First-principles data

| formula | system | method | remark | bond length d(O-O) [Å] | highest harmonic wavenumber of the defect with the host atoms frozen [cm⁻¹] | average net Bader charge on that O [e] |
|---|---|---|---|---|---|---|
| an interstitial O2 molecule in amorphous InGaZnO4 of low density (4.75 g/cm³) | charge 0, as a triplet O2 molecule, with O bonded to no metal, and O bonded to no metal | DFT (r2SCAN) | a learned potential made the glass | 1.205 | 1608 | -0.02 |